Computed values

Task: estimate the r²SCAN result for La2TiZnSb2O2 in P-4m2.
Answer: bulk modulus 69 GPa